Simulation summary

cubic NbAlPbLaO6 in F-43m / RPBE / density of states within about 0.2 eV of the Fermi energy 0.532 states/eV per atom
rock-salt InP in Fm-3m / DFT-PBEsol / density of states within about 0.2 eV of the Fermi energy 0.556 states/eV per atom
CuCa2O2Br2, 2D sheet, under an in-plane biaxial strain of +2.4% / DFT (LDA) / density of states within about 0.2 eV of the Fermi energy 0.156 states/eV per atom / ΔE vs. the undeformed cell 14.04 meV/atom / average in-plane stress (tensile positive) 4.214 N/m
trigonal AlGaNAs in P3m1, with the lattice vectors of GaAlNP / DFT-PBE / density of states within about 0.2 eV of the Fermi energy 0.070 states/eV per atom
hexagonal ReTaS4 in P-6m2 / r²SCAN+rVV10 / density of states within about 0.2 eV of the Fermi energy 0.637 states/eV per atom
monoclinic PdTiSi2 in P21/m, (100) in-plane biaxial strain of -1.2% / DFT (LDA) / density of states within about 0.2 eV of the Fermi energy 0.329 states/eV per atom / ΔE vs. the undeformed cell 2.557 meV/atom / direction-averaged in-plane stress σip (positive for tension) -2.381 GPa
cubic BeAu in Pm-3m / DFT-PBE / density of states within about 0.2 eV of the Fermi energy 0.235 states/eV per atom / ⟨vF⟩ 13.19 10⁵ m/s
orthorhombic ordered VSi0.5Ge0.5 in Pmmm / DFT-PBEsol / density of states within about 0.2 eV of the Fermi energy 0.704 states/eV per atom / ⟨vF⟩ 4.060 10⁵ m/s
β1-V2H, (001) in-plane biaxial strain of +2% / DFT-PBE / density of states within about 0.2 eV of the Fermi energy 0.715 states/eV per atom / ⟨vF⟩ 3.390 10⁵ m/s / ΔE vs. the undeformed cell 6.452 meV/atom / direction-averaged in-plane stress σip (positive for tension) 5.416 GPa
Cu4SbAs in P4mm / PBE+D3(BJ) / density of states within about 0.2 eV of the Fermi energy 0.339 states/eV per atom
tetragonal Cu2AlCo in P4mm, with the lattice vectors of CoNiCu2 / DFT-PBEsol / density of states within about 0.2 eV of the Fermi energy 0.738 states/eV per atom / DOS spin polarization near EF -43.33 % / maximum site-projected spin moment 0.515 Bohr magnetons / polarization-averaged intraband plasma energy 5.373 eV / basal-plane Drude plasma energy ħω_p 5.555 eV / intraband plasma frequency ωp (E ∥ c) 4.990 eV
tetragonal Mo4W2NbHf in P4/mmm / DFT-r2SCAN / density of states within about 0.2 eV of the Fermi energy 0.561 states/eV per atom
3C-Ag / SCAN / density of states within about 0.2 eV of the Fermi energy 0.257 states/eV per atom / ⟨vF⟩ 14.70 10⁵ m/s
cubic Rh3Ti in Pm-3m, with the lattice vectors of TiPd3 / DFT-PBE / density of states within about 0.2 eV of the Fermi energy 0.935 states/eV per atom / ⟨vF⟩ 3.969 10⁵ m/s
KScPb2O6 in Amm2, at 10 GPa / DFT-PBEsol / density of states within about 0.2 eV of the Fermi energy 0.021 states/eV per atom
monoclinic NiIr2HfSi4 in Pm, (010) in-plane biaxial strain of -0.8% / MS2 / density of states within about 0.2 eV of the Fermi energy 0.496 states/eV per atom